At the DFT-r2SCAN level, tetragonal Cu₅Er₄P₇ (No. 121) (remark: 4f moments left out) shows a net spin moment of 0.00 μ_B/atom.